Computed values

[DD-PBE0 on HSE06 geometries] wurtzite gallium(III) nitride (P6₃mc, no. 186), As_N-Mn_Ga pair, charge +1, spin 3/2, about Cs symmetry, nucleus: Ga with 4 N at 1.94 to 1.99 Å, 3.19 Å from the atom with the most spin, mean of 2 alike (remark: the isotropic part lacks core polarization): isotropic hf interaction constant a of ⁶⁹Ga = 13.0 MHz, dipolar hyperfine coupling T(⁶⁹Ga) (A∥ = A_iso + 2T) = 0.67 MHz